Si (#227), (100) cleavage through a layer of substitutional In on Si sites, 1 In per 4 primitive in-plane unit cells (planar density 1.69 × 10¹⁴ cm⁻²), electrically neutral cell, fracture plane between layers initially 1.36 Å apart by r2SCAN (remark: not checked against measurements) → segregation energy per In atom from the bulk to the relaxed fracture surface (negative for an embrittler) -1.53 eV, relative change in relaxed work of separation with respect to the pure crystal -14.2 %, Griffith work of fracture after relaxation (both fracture surfaces together) 2.51 J/m2